Computed values

Be3MgSeTe3 [R3m, rhombohedral], uniaxially strained by -1.6% along [0001]; r2SCAN-L; theoretical lowest direct bandgap 1.963 eV
Br2Cl4Cs2Se [I4/mmm, tetragonal], biaxially strained by +3% in the (001) plane, cell otherwise fixed; HSE; theoretical lowest direct bandgap 3.261 eV
ZnCd4SSe4 [Imm2]; DD-RSH-CAM; theoretical lowest direct bandgap 2.057 eV
CdPb3S5Sn [R3m, rhombohedral], uniaxially strained by +1% along [0001]; RS-DDH; theoretical lowest direct bandgap 0.684 eV
CsHO [Cmc2_1, orthorhombic], biaxially strained by -3% in the (001) plane; evGW0@r2SCAN; theoretical lowest direct bandgap 6.674 eV
SnGe2SiS8 [P-4], on the lattice of SnGe2SiSe8; HSE; theoretical lowest direct bandgap 3.484 eV
AlAsGa3Sb3 [Pmm2, orthorhombic], biaxially strained by +1.2% in the (100) plane; SCAN0; theoretical lowest direct bandgap 1.389 eV
Br6Cs2HgSn [R-3, rhombohedral]; GW (G₀W₀@HSE06); theoretical lowest direct bandgap 2.303 eV
Ca3F2Sn [Cmcm, orthorhombic], biaxially strained by -0.8% in the (001) plane; PBE0+SOC; theoretical lowest direct bandgap 2.003 eV
Ba2O4Si [Fddd, orthorhombic]; r2SCANh; theoretical lowest direct bandgap 5.619 eV
zinc-blende BeS [F-43m], -0.75% biaxial strain in the (110) plane; HSE; theoretical lowest direct bandgap 6.853 eV
Ba2Br2HgO2 [C2/m, monoclinic], [001] axis strained by +2.4%, remaining dimensions unchanged; DSH; theoretical lowest direct bandgap 6.411 eV
Be2HgSe4Zn [Cm, monoclinic], +5.4% [100]/[010] shear strain; HISS; theoretical lowest direct bandgap 2.439 eV
AlAsGa2P2 [I-4m2, tetragonal], 4 GPa; WC; theoretical lowest direct bandgap 1.478 eV
Ba2CdTe2F2 [P-4m2], on the lattice of Ba2ZnTe2F2; DFT-LDA; theoretical lowest direct bandgap 1.744 eV
AgBa2I6Tl [R3, rhombohedral]; r²SCAN; theoretical lowest direct bandgap 3.371 eV